According to TM, GeSi8C (R3m) has a density of states within about 0.4 eV of the Fermi energy of 0.078 states/eV per atom. At the r²SCAN level, Zr substituting for Sr in SrCaGe (P31m) (1 in 9) shows a net μ_spin per cell of 2 μ_B and a max. atomic spin moment ms of 0.950 μ_B. At the r²SCAN level, the (010) surface of SrS3 (Aea2) (16.1 Å film) shows an electron affinity (EA) of 3.64 eV. At the PBEsol level, the Li2UN2(10-11) surface (P-3m1, no. 164) (t_film = 10.5 Å) shows a magnetization M of 0.38 μ_B/atom. At the MACE-MPA-0 (machine-learned potential) level, Ti6C2N (P42/mnm) shows a C44 of 100.5 GPa, a νH of 0.271, a polycrystalline P-wave velocity of 8.421 km s⁻¹, a polycrystalline transverse sound velocity of 4.721 km s⁻¹ and a θD from the mean sound velocity of 668.7 K. According to PBEsol, the RbZnInAs2(100) surface (C2/m, no. 12) (t_film = 20.2 Å) has an ionization energy of 3.74 eV. According to HISS+SOC, Rb2NiSb2 (Cmcm, no. 63) has a me* of 0.29 m_0. According to HISS, orthorhombic PtSi (Pnma) has a density of states within about 0.2 eV of the Fermi energy of 0.171 states/eV per atom. According to PBEsol, the BeCdSn2As4(100) surface (I-4, no. 82) (t_film = 8.7 Å) has an electron affinity (EA) of 4.12 eV. According to HISS, the Ba2Mg6Sn3(10-10) surface (P-62m, no. 189) (t_film = 7.6 Å) has a density of states within about 0.2 eV of the Fermi energy of 0.283 states/eV per atom. At the HSE06 level, NbCo4Cu (F-43m) shows a density of states within about 0.4 eV of the Fermi energy of 0.505 states/eV per atom, a DOS spin polarization near EF of -36.61 % and a max. atomic spin moment ms of 1.978 μ_B. According to r²SCAN, Sc3Ti3Zn7 (R3m, no. 160) has a density of states within about 0.4 eV of the Fermi energy of 0.863 states/eV per atom, a DOS spin polarization near EF of 1.61 % and a max. atomic spin moment ms of 1.634 μ_B.